First-principles data

[DFT (PBEsol)] trigonal strontium lanthanum palladium arsenide SrLaPd₂As₂ in P3̄m1, Na replacing Sr, substituted fraction x = 1/4: substitution energy E_sub = 2.00 eV
[DFT (r2SCAN)] zinc aluminate spinel in Fd3̄m, Ir replacing Zn, substituted fraction x = 1/8: calculated maximum bandgap in the neighbourhood of the Fermi energy = 2.260 eV, calculated HOMO-LUMO energy gap ΔE_HL = 2.260 eV
[optB88-vdW] IrPdSi2 in Pmc21: N(E) within ~0.2 eV of E_F = 0.216 states/eV per atom
[HSEsol] NbNi8, (100) film, about 11 Å thick ({110} on the underlying cubic axes), with Pd for the outermost Ni: N(E) within ~0.2 eV of E_F = 0.272 states/eV per atom, spin polarisation of the electronic states near the Fermi level = -25.72 %, highest spin moment of any atom = 0.816 μB
[optPBE-vdW] tetragonal Mg-Ga compound Mg₂Ga₅ in I4/mmm, neutral Ga vacancy (8-fold site), supercell size: 28 atoms: N(E) within ~0.4 eV of E_F = 0.321 states/eV per atom
[SevenNet-l3i5 (machine-learned potential)] Ba2CaMoO6 in C2/m, (010) surface, 5.9 Å film: surface formation energy = 0.77 J/m²
[r²SCAN+rVV10] monoclinic Ba-Sc-Bi compound Ba₃Sc₂Bi₄ in C2/m, neutral Ba vacancy (3-fold site), relative to the pure elements, supercell of 27 atoms (remark: doubtful: it includes the strain energy of another functional's geometry): energy of formation = 4.24 eV
[DD-r²SCANH] triclinic RbCdBiBrCl₅ in P1: calculated electronic band gap = 6.27 eV
[v2-sregTM] cubic Pd-Al compound Pd₄Al in P2₁3, Ni replacing Pd (site 1 of 2), with 6.25% nickel: N(E) within ~0.4 eV of E_F = 0.728 states/eV per atom
[r²SCAN-L] monoclinic scandium hafnium zirconium nitride ScHf₂ZrN₄ in P2/m: N(E) within ~0.4 eV of E_F = 0.292 states/eV per atom
[hybrid DFT (HSE06)] rhombohedral sodium lithium manganese chloride NaLiMn₂Cl₆ in R3: average electron effective mass = 2.75 m_e
[DFT (PBEsol)] cubic titanium monoxide: N(E) within ~0.4 eV of E_F = 0.646 states/eV per atom
[PET-MAD-S 1.6 (machine-learned potential)] monoclinic yttrium germanide Y₄Ge₇ in P2₁, neutral Ge vacancy (site 3 of 4), Y-rich case, periodic cell with 44 atoms (remark: doubtful): energy of formation = -1.34 eV
[r²SCAN+SOC] monoclinic tantalum tungsten carbide Ta₅WC₆ in C2/m (remark: doubtful): N(E) within ~0.4 eV of E_F = 0.344 states/eV per atom
[DFT (PBEsol)] IrCo5 in P-62m, (10-10) surface, 3.8 Å film: N(E) within ~0.2 eV of E_F = 1.320 states/eV per atom, spin polarisation of the electronic states near the Fermi level = -47.82 %, highest spin moment of any atom = 1.947 μB
[HSE12] hexagonal titanium cobalt silicide TiCoSi in P6̄2m, Ni replacing Co, substituted fraction x = 1/9: N(E) within ~0.4 eV of E_F = 0.260 states/eV per atom
[MACE-MPA-0 (machine-learned potential)] monoclinic copper tin arsenide CuSn₂As₃ in Cc (remark: without LO-TO splitting): ω_max(Γ) = 223 cm-1
[r²SCAN+D3(BJ)-ATM] tetragonal barium gold oxide BaAu₂O₂ in I4₁/amd, neutral O vacancy, relative to the pure elements, supercell of 30 atoms: energy of formation = 2.15 eV
[DFT (r2SCAN)] CuGa3P2S2 in P-4m2: cell volume per atom = 19.4 Å³ per atom
[B1WC] trigonal ordered Cd₀.₅Hg₀.₅Te in P3m1, Au replacing Hg (site 2 of 2), substituted fraction x = 1/8 (remark: doubtful): net spin magnetic moment per cell = 0.000 μB, highest spin moment of any atom = 0.000 μB
[hybrid DFT (HSE06)] tetragonal hafnium oxide in P4₂/nmc, Ir replacing Hf, substituted fraction x = 1/8: calculated maximum bandgap in the neighbourhood of the Fermi energy = 2.312 eV, calculated HOMO-LUMO energy gap ΔE_HL = 2.312 eV, net spin magnetic moment per cell = 1 μB, highest spin moment of any atom = 0.600 μB [experiment: undoped HfO2 (phase not stated): band gap 5.8 eV]
[HSEsol] monoclinic ordered Fe₅Ga₀.₅Al₂.₅ in C2, neutral Al antisite on the Fe site (14-fold site), supercell size: 32 atoms: N(E) within ~0.4 eV of E_F = 0.353 states/eV per atom, spin polarisation of the electronic states near the Fermi level = -40.90 %, net spin magnetic moment per cell = 47.34 μB, highest spin moment of any atom = 2.920 μB
[DFT (PBEsol)] Sc3Ru2NiSn3 in P-62m, (10-10) surface, 6.4 Å film: surface formation energy = 1.74 J/m²
[TASK] Au4AgSn, (010) film, about 13 Å thick (on the ordered crystal's own axes): calculated electronic band gap = 0.00 eV
[hybrid DFT (HSE06)] triclinic hafnium zirconium nitride HfZr₄N in P1̄: N(E) within ~0.4 eV of E_F = 0.539 states/eV per atom
[DFT (r2SCAN)] monoclinic Pd-Au-In compound PdAu₆In₂ (010) surface in C2/m, 8.2 Å thick: surface formation energy = 1.03 J/m²
[hybrid DFT (HSE06)] monoclinic Mg₂Cd₃Se₂Te₃ in Cm, Sb replacing Te (site 2 of 3), substituted fraction x = 1/9 (remark: doubtful: it includes the strain energy of another functional's geometry): substitution energy E_sub = 2.20 eV
[DFT (r2SCAN)] L10 PdCd, neutral Cd vacancy, Pd-rich case, periodic cell with 32 atoms: energy of formation = 0.89 eV
[hybrid DFT (HSE06)] monoclinic barium zinc mercury oxide Ba₄ZnHgO₆ in Cc: average nearest-neighbor distance around Zn (CN = 4) = 2.010 Å, average nearest-neighbor distance around Hg (CN = 4) = 2.232 Å
[DFT (r2SCAN)] orthorhombic lanthanum gold sulfide LaAuS₂ in Pnnm, Te replacing S, substituted fraction x = 1/16: substitution energy E_sub = 1.18 eV
[PET-MAD-S 1.6 (machine-learned potential)] Hf5TiN6 in R32, neutral Hf vacancy (site 2 of 2), 48-atom cell, from the pure elements: energy of formation = 4.10 eV
[DFT (r2SCAN)] monoclinic Pd-Au-Cu-Sn compound Pd₂Au₇CuSn₆ in Pm, Li replacing Au (site 6 of 7), substituted fraction x = 1/14: N(E) within ~0.4 eV of E_F = 0.333 states/eV per atom